Calculated properties

compound, symmetry, system, theory, density of states within about 0.2 eV of the Fermi level [states/eV per atom], mean Fermi velocity [10⁵ m/s]
Fe1 Ni1 Te2, "P-3m1, No. 164", biaxially strained by -3.6% in the (11-20) plane, r2SCAN, 0.786, 3.484